When a bilayer of α-In2Se3 (fourfold side down) on α-In2Se3 (fourfold side up) with its upper layer shifted 5/12 of the cell's long diagonal from AcBbA AbBcA stacking (at +1% biaxial strain, sites lettered from the bottom, anions in capitals, AcBbA BcCaB is at 1/3) is calculated with r2SCAN+rVV10 (remark: not checked against measurements; a layer's own planes slip at some shifts, so it may keep its form only by symmetry), the ΔE relative to AcBbA BcCaB stacking is 10.94 meV per unit cell, the d_int (distance between the layers' facing atomic planes) is 3.172 angstrom and the electrostatic potential of the top vacuum region relative to the bottom one is 3.3 mV.